Computed values

Compound  Symmetry  System  Functional  Remark  Result
Ca₃AlSb₃  No. 62  -  r²SCAN  -  formation energy -1.02 eV per atom
ordered Ba₄.₅Ca₁.₅La₂Fe₄O₁₅  No. 1  -  r2SCAN+U  -  shear modulus 50 GPa; Young's modulus 128 GPa
CuMg₂InS₄  No. 121  -  HSE  -  theoretical least direct gap 2.41 eV
Ca₄RhIn  No. 216  -  r²SCAN  -  bulk modulus 36 GPa
TaMo2B2  P4/mbm  (211) surface  r²SCAN  -  work function 4.27 eV
Ca₂CdN₂  No. 139  -  r²SCAN  -  density 4.25 g/cm³; energy above competing phases 11 meV/atom
TmZnAsO(102)  No. 129  -  r²SCAN  4f levels left out  ionization energy 3.86 eV
ordered Mg₀.₇₅Zn₀.₂₅Te  No. 121  -  HSE  -  theoretical least direct gap 3.00 eV
perovskite PbRuO₃  No. 62  -  r²SCAN  -  density 9.56 g/cm³; energy above competing phases 103 meV/atom; cohesive energy 4.66 eV/atom; states at Fermi level 0.27 per eV per atom
ZnAuGaS₃  No. 8  -  HSE  -  least vertical distance from the electrons' band to the next, near its edge, in HSE06, up to 5 eV 1.79 eV
SrMnF4  I41/a  -  r2SCAN+U  -  magnetic moment 0.00 μB per atom
Cs3In2Sb2  Immm  -  r2SCAN+rVV10  -  magnetic moment 0.00 μB per atom
Heusler-type trimanganese silicide  -  -  Meep, on r2SCAN  -  wire-grid extinction ratio at 365 nm 45.6 dB; wire-grid transmittance at 365 nm 61 %
Lu2SeS2  Immm  -  strained cells' stresses (r2SCAN+rVV10)  -  longitudinal modulus, as AMSET was given it 105 GPa
KInO₂(10-17)  No. 166  -  r2SCAN+rVV10  -  surface energy 0.88 J/m²
trimolybdenum heptaantimonide(211)  No. 229  -  r²SCAN  -  work function 4.48 eV